Calculations on trigonal ordered WSe1.5Te0.5 (#156) (-1% biaxial strain in the (0001) plane) with PET-OMat-S+D3(BJ) (machine-learned potential) yield an elastic strain energy of 2.769 meV/atom and a ⟨σ∥⟩ (tension positive) of -2.144 GPa.

Calculations on monoclinic NbLiO3 (#12) (-1.5% biaxial strain in the (010) plane) with DFT-PBEsol yield a computed band gap Eg of 3.49 eV. In experiments on unstrained NbLiO3 (R3c), the band gap is 4.0 eV (approximate value).

With PBE+D3(BJ), we obtain for hexagonal In2ScP2Sb (#187) (on the lattice of ScIn2P2As) a mean distance to the closest neighbouring atom of 2.606 Å and a mean bond length between the Sb site and its 5 nearest neighbours of 2.849 Å.

Calculations on Mo7W (Im-3m) (-3% uniaxial strain along [001], other dimensions held) with DFT-PBEsol yield an elastic strain energy of 24.21 meV/atom and a stress along the uniaxial loading direction (positive for tension) of -16.78 GPa.